Calculated properties

PBEsol run on PbSiS4 (I-4) finished: bulk modulus B = 16 GPa
r2SCAN run on tetragonal Hf3WCN3 (P4mm) finished: formation energy = -1.31 eV/atom
MACE-MPA-0 (machine-learned potential) run on In5Au2Sb7 (R3m) finished: V/N = 34.2 Å^3/atom
rev-vdW-DF2 run on 4H-lead diiodide finished: lowest optical phonon frequency at Γ (imaginary shown as negative) = 15.02 cm⁻¹
PBEsol run on rhombohedral RuCoNi2 (R3m), lattice fixed to that of FeCoNi2 finished: net magnetization = 0.46 μ_B/atom
PBE run on SrTiO3 (Amm2), at 1.5 GPa finished: calculated minimum vertical band gap = 2.258 eV [expt.: SrTiO3 (cubic perovskite, Pm-3m) at ambient pressure: smallest direct gap = 3.75 eV]
PBEsol run on LuOs2Si2 (I4/mmm), -1.5% biaxial strain in the (100) plane finished: calculated E_g = 0.00 eV
PBEsol run on rhombohedral ZrSn3S8 (R-3m), (0001) in-plane biaxial strain of -1.5% finished: E_strain = 3.607 meV atom⁻¹, half-trace of the in-plane stress tensor (compression negative) = -1.511 GPa